* RbGa3O5 [Pmma]: r²SCAN bulk elastic modulus 147 GPa
* Na6WO4(O2)2 [P2_1/m]: r²SCAN bulk elastic modulus 35 GPa